| Crystal | Case | Theory | Remark | Change in adsorption energy relative to the clean surface (positive = weaker binding) [eV] |
|---|---|---|---|---|
| N2H4 adsorbed on Mo(110) with a precoverage of 2.9 (CH3)3CN nm⁻² | 1.75 nm² cell | r2SCAN+rVV10//rev-vdW-DF2 | the same calculation in rev-vdW-DF2 missed its lab check on clean surfaces; the clean surface's cell may differ in width | 0.66 |